Computed values

Calculations on a Co atom (bonded to 2 C, and to 4 Co of the surface) of intact adsorbed CoCp2 on clean (0001) surface of cobalt (1.19 nm⁻² coverage) with r2SCAN+rVV10 (remark: partly dissociated, with a bond stretched by over 18%; at best metastable, as a reacted form is lower) yield a minimum bond distance r_min(Co–C) of 2.12 angstrom, a max. Co-C bond distance of 2.15 angstrom, a shortest bond length Co-Co (to the surface) of 2.26 Å, a longest bond length Co-Co (to the surface) of 2.66 Å and a height relative to the topmost heavy atom of the surface before adsorption of 1.8 angstrom.